Calculated properties

## CHf2Si [Pmc2_1]
GGA-PBEsol results
density of states within about 0.4 eV of the Fermi level: 0.273 states/eV per atom

## Al6Cu3IrRu4 [Amm2], gallium on the aluminum site (site 3 of 6), 8.33% Ga doping
r2SCAN meta-GGA results
density of states within about 0.4 eV of the Fermi level: 0.454 states/eV per atom

## Al8Cu6IrRu [Cmmm], nickel on the copper site (next to 8 Al and 6 Cu), 16.7% Ni doping
revPBE results
density of states within about 0.4 eV of the Fermi level: 0.218 states/eV per atom

## Al5Ni [P2/m], neutral antisite nickel on the aluminum sublattice (next to 8 Al and 4 Ni), 36-site supercell
GGA-PBEsol results
density of states within about 0.4 eV of the Fermi level: 0.370 states/eV per atom

## low-temperature covellite (CuS)
GGA-PBEsol results
density of states within about 0.4 eV of the Fermi level: 0.334 states/eV per atom

## CInTi2 [P6_3/mmc]
PW91 results
density of states within about 0.4 eV of the Fermi level: 0.384 states/eV per atom

## CaH4Pb [Pmn2_1]
GGA-PBE results
density of states within about 0.4 eV of the Fermi level: 0.034 states/eV per atom

## Bi3In3SbTl [Amm2], zinc on the indium site (4-fold site), 8.33% Zn doping
PW91 results
density of states within about 0.4 eV of the Fermi level: 0.430 states/eV per atom

## VB2 [Cmmm]
optB86b-vdW results
density of states within about 0.4 eV of the Fermi level: 0.387 states/eV per atom

## Hf2N5Ti2V [Imm2]
vdW-DF-cx results
density of states within about 0.4 eV of the Fermi level: 0.507 states/eV per atom
spin polarisation near the Fermi level: 5.95 %

## NbS2Sn [P6_3/mmc], neutral antisite tin on the niobium sublattice, 32-site supercell
GGA-PBE results
density of states within about 0.4 eV of the Fermi level: 0.395 states/eV per atom

## BiC2V [P3m1], zirconium on the vanadium site (5-fold site), 25% Zr doping
PBE+D3(BJ) results
density of states within about 0.4 eV of the Fermi level: 0.400 states/eV per atom
spin polarisation near the Fermi level: 2.73 %
net spin moment of the cell: 0.247 μB
largest spin moment on one atom: 0.161 μB

## Au3CuSn4 [P-3m1], indium on the tin site (next to 3 Au and 3 Cu), 1/16 substitution
PBE+D3(BJ) results
density of states within about 0.4 eV of the Fermi level: 0.329 states/eV per atom

## cubic Laves phase Fe2Hf, zirconium on the hafnium site, 25% Zr doping
GGA-PBE results
density of states within about 0.4 eV of the Fermi level: 0.825 states/eV per atom
spin polarisation near the Fermi level: -11.07 %
net spin moment of the cell: 12.64 μB
largest spin moment on one atom: 1.869 μB

## PdPt3Si2 [C222]
r2SCAN meta-GGA results
density of states within about 0.4 eV of the Fermi level: 0.286 states/eV per atom

## C4N4Ta3VZr4 [P3m1]
GGA-PBEsol results
density of states within about 0.4 eV of the Fermi level: 0.632 states/eV per atom
spin polarisation near the Fermi level: 1.47 %
energy of mixing from TaZrCN and VZrCN in the P3m1 structure: 5.572 meV/atom